DFT results

We ran r²SCAN on Ir substituting for Co in hexagonal MnCoGe [P63/mmc] (1 in 12) and found that its substitution energy is -0.26 eV.
When a neutral Se vacancy (site 9 of 9) in Hf4TaSSe9 [P1] (30-atom cell, from the pure elements) is calculated with r²SCAN (remark: doubtful: it includes the strain energy of another functional's geometry), the ΔE_f is 3.23 eV.